hydroxylated α-cristobalite SiO2(101) (single silanols, 4.9 OH/nm²), O atom (in ClCrO2; bonded to Cr; accepting an H bond from O; one of 2 alike) of the adsorbed product of the step O-H* + CrO2Cl2 → O-CrO2Cl* + HCl, adsorbed at an areal density of 0.61/nm²
functional: r2SCAN ΔSCF on r2SCAN+rVV10 geometries
remark: its lab check passed, but had no case like this; the product may have lower forms
initial-state contribution to the substrate-referenced oxygen 1s binding-energy shift: 1.60 eV

monoclinic HfO2(001) hydroxylated to 7.6 bridged OH groups/nm², O atom (bonded to Ru, and to Hf of the surface) of intact adsorbed RuO4, adsorbed at an areal density of 0.95/nm²
functional: r2SCAN ΔSCF on r2SCAN+rVV10 geometries
remark: its lab check passed, but had no case like this
initial-state contribution to the substrate-referenced oxygen 1s binding-energy shift: 2.63 eV